{"formula": "Cu₄(SO₄)Te", "sg": "P-1", "xc": "r²SCAN+rVV10", "volume [Å³/atom]": 13}
{"formula": "Nb₃Fe₂CoB", "sg": "Fd-3m", "xc": "r²SCAN", "volume [Å³/atom]": 14}